DFT results

formula  space group  system  method  remark  result
C1 Si1  P6<sub>3</sub>mc  Ta_Si at a 90° Si-core Shockley partial on the (0001) basal plane, 4H polytype, Burgers vector 1/3⟨1-100⟩, line along ⟨11-20⟩, glide plane (0001), core structure: glide set, with the double-period reconstruction, one defect per 12.3 Å of line  r2SCAN  -  distance from Ta to its nearest atom (in the bulk, charge +1) 2.02 Å; Löwdin charge of Ta (in the bulk, charge +1) 1.27 e
Ta atom dissolved interstitially in amorphous Si<sub>3</sub>N<sub>4</sub>  -  defect charge +1, energetically preferred site of each cell, arithmetic mean over cells  r2SCAN  this method missed its lab check; a learned potential made the glass; the guest binds to a flaw of the glass in some cells  distance from Ta to its nearest atom 1.98 Å
Ni  Fm-3m  Ni-site Ta impurity at the edge dislocation (b = 1/2⟨110⟩), dislocation with b = 1/2⟨110⟩ lying along ⟨112⟩ in the (111) slip plane, defect–image distance 8.7 Å along the line  RPBE  -  distance from Ta to its nearest atom (at the core) 2.49 Å; Löwdin charge of Ta (at the core) -0.11 e; Hirshfeld moment of Ta (at the core) 0.20 μB; distance of its best site from the core's centre 2.9 Å; excess Voronoi volume of its best site in the clean core 6.3 %